First-principles data

Task: estimate the TM result for the (11-20) surface of BaPdAs (P-6m2) (8.6 Å film) (remark: doubtful: it includes the strain energy of another functional's geometry).
Answer: γ_surf 0.96 J/m2

Q: What does DFT-r2SCAN give for platinum-site niobium in PtTe (R-3m, no. 166) (1 in 14)?
A: The DOS within ~0.4 eV of E_F is 0.444 states/eV per atom.

Q: What does PBEsol+U give for a neutral Ca vacancy in CaMg2S3 (P-3m1) (24-atom cell) (remark: doubtful: the moment doesn't fit the electron count, so bands are partly filled on this k-mesh)?
A: The net magnetic moment of the simulation cell (spin only) is 1.49 μ_B and the largest on-site spin moment is 0.112 μ_B.

Task: estimate the DFT-r2SCAN result for a (0 0 1)-oriented surface of CrHf2N3 (I4/mmm, no. 139) (13.1 Å film).
Answer: DOS within ~0.2 eV of E_F 0.271 states/eV per atom, electron spin polarization in an energy window around E_F 5.87 % and largest on-site spin moment 2.826 μ_B

Task: estimate the DFT-r2SCAN result for Ag4Al3 (R3).
Answer: B_0 103 GPa

Task: estimate the PET-OMat-S (machine-learned potential) result for a (1 0 1)-oriented surface of IrRu2Si3 (P4/mmm, no. 123) (8.4 Å film).
Answer: γ_surf 1.70 J/m2

Task: estimate the BEEF-vdW result for Nb2PtAl3 (P63/mmc) (remark: doubtful: it includes the strain energy of another functional's geometry).
Answer: E_f -0.68 eV/atom

Q: What does DFT-PBEsol give for WNb8 (I4/mmm, no. 139)?
A: The volume is 17.3 Å^3/atom.